Within r2SCAN on r2SCAN+rVV10 geometries, a C atom (in CHCl3MoO2; bonded to H and 2 O) of the adsorbed product of the step O-MoCl4* + HCOOH → O-MoCl3(O2CH)* + HCl (earlier: MoCl5 binds at O-H and loses Cl as HCl) on α-cristobalite SiO2(101) with 4.9 single silanols per nm² (coverage 0.61 per nm²) (remark: the product may have lower forms) is found to have a Bader charge of C (ground state) of 1.61 e and a local spin moment of C (ground state) of 0.02 μB. Within r2SCAN on r2SCAN+rVV10 geometries, a C atom (in C3H9Si; bonded to 3 H and Si; one of 3 alike) of the adsorbed product of the step N-H* + SiMe3(NMe2) → N-SiMe3* + HNMe2 on aminated m-HfO₂(001) surface with bridging NH₂ and bridging OH coverages of 3.8 and 3.8 nm⁻², respectively (adsorbed at a surface density of 0.95 × 10¹⁴ per cm²) (remark: the surface is metastable, as it has a lower form; the product may have lower forms) is found to have a Bader charge of C (ground state) of -0.75 e, a Bader charge of C (with the core hole, counting its charge) of -1.41 e, an adsorbate's gain of Bader electrons with the core hole (which overstates the charge transfer) of 0.09 and a range of the initial-state C 1s shifts over the like atoms (highest less lowest) of 0.08 eV. A C atom (bonded to 2 H, and to 3 Cu of the surface) of intact adsorbed CH2 on bare Cu(111) (coverage 1.14 per nm²) was studied in r2SCAN on r2SCAN+rVV10 geometries, where its Bader charge of C (ground state) equals -0.54 e, its Bader charge of C (with the core hole, counting its charge) equals -1.24 e and its adsorbate's gain of Bader electrons with the core hole (which overstates the charge transfer) equals 0.97. A C atom (in C8H8O2Ru; bonded to H, 2 C and Ru; C-C 1.42 to 1.43 Å, C-Ru 2.16 Å; one of 2 alike) of the adsorbed product of the step Ru(chd)(CO)3 → Ru(chd)(CO)2* + CO (chd = 1,3-cyclohexadiene) on (0001)-oriented β-Si₃N₄ with surface concentrations of 6.0 × 10¹⁴ NH₂/cm² and 6.0 × 10¹⁴ NH/cm² (adsorbed at a surface density of 0.67 × 10¹⁴ per cm²) was studied in r2SCAN on r2SCAN+rVV10 geometries (remark: the product may have lower forms), where its Bader charge of C (ground state) equals -0.01 e, its Bader charge of C (with the core hole, counting its charge) equals -1.21 e and its adsorbate's gain of Bader electrons with the core hole (which overstates the charge transfer) equals 0.14. Within r2SCAN on r2SCAN+rVV10 geometries, a C atom (in C8H10O2Ru; bonded to 2 H, C and Ru; one of 2 alike) of the adsorbed product of the step Ru(dmbd)(CO)3 → Ru(dmbd)(CO)2* + CO* (dmbd = 2,3-dimethylbutadiene) on Ru(0001)-(2×2) with 0.25 ML of O in hcp sites (adsorbed at a surface density of 0.99 × 10¹⁴ per cm²) (remark: the product may have lower forms) is found to have a Bader charge of C (ground state) of -0.11 e, a Bader charge of C (with the core hole, counting its charge) of -1.20 e, an adsorbate's gain of Bader electrons with the core hole (which overstates the charge transfer) of 0.87 and a range of the initial-state C 1s shifts over the like atoms (highest less lowest) of 0.06 eV. Within r2SCAN on r2SCAN+rVV10 geometries, a C atom (in C8H8O2Ru; bonded to 2 H and 2 C; one of 2 alike) of reacted tricarbonyl(1,3-cyclohexadiene)ruthenium (split into C8H8O2Ru (on Mo and O) and CO (on Mo)) on Mo(110), with half a layer of O in threefold hollows (2×1) (coverage 0.89 per nm²) (remark: other products may be lower) is found to have a Bader charge of C (ground state) of 0.03 e, a Bader charge of C (with the core hole, counting its charge) of -1.06 e, an adsorbate's gain of Bader electrons with the core hole (which overstates the charge transfer) of 0.69 and a range of the initial-state C 1s shifts over the like atoms (highest less lowest) of 0.08 eV. Within r2SCAN on r2SCAN+rVV10 geometries, a C atom (bonded to 2 H, C and S) of intact adsorbed EtSH on am-Al₂O₃ with a surface F concentration of 7.2 at./nm² (adsorbed at a surface density of 0.90 × 10¹⁴ per cm²) (remark: one small patch, and a learned potential made the glass; the surface is metastable, as it has a lower form; a bond of the surface opens) is found to have a Bader charge of C (ground state) of -0.09 e, a Bader charge of C (with the core hole, counting its charge) of -1.09 e and an adsorbate's gain of Bader electrons with the core hole (which overstates the charge transfer) of 0.10. A C atom (bonded to 3 H and C) of intact adsorbed EtCOOH on bare RuAl(110) (coverage 1.00 per nm²) was studied in r2SCAN on r2SCAN+rVV10 geometries, where its Bader charge of C (ground state) equals 0.00 e, its Bader charge of C (with the core hole, counting its charge) equals -1.12 e and its adsorbate's gain of Bader electrons with the core hole (which overstates the charge transfer) equals 0.42. Within r2SCAN on r2SCAN+rVV10 geometries, a C atom (bonded to H, 2 C and Co; one of 5 alike) of intact adsorbed CoCp(CO)2 on clean Ir(111) (adsorbed at a surface density of 0.98 × 10¹⁴ per cm²) (remark: partly dissociated, with a bond stretched by over 18%; at best metastable, as a reacted form is lower) is found to have a Bader charge of C (ground state) of -0.11 e, a Bader charge of C (with the core hole, counting its charge) of -1.24 e, an adsorbate's gain of Bader electrons with the core hole (which overstates the charge transfer) of 0.81 and a range of the initial-state C 1s shifts over the like atoms (highest less lowest) of 0.11 eV. A C atom (in C6H19AlN3; bonded to 3 H and N; C-N 1.48 Å; one of 2 alike) of reacted Al(NMe2)3 (turned into C6H19AlN3 (with H from the slab, on Si)) on H-covered Si(100)-p(2×1) with all dimers doubly occupied (one H per dimer Si) (adsorbed at a surface density of 0.85 × 10¹⁴ per cm²) was studied in r2SCAN on r2SCAN+rVV10 geometries (remark: other products may be lower), where its Bader charge of C (ground state) equals 0.25 e, its Bader charge of C (with the core hole, counting its charge) equals -0.83 e, its adsorbate's gain of Bader electrons with the core hole (which overstates the charge transfer) equals 0.12 and its range of the initial-state C 1s shifts over the like atoms (highest less lowest) equals 0.13 eV.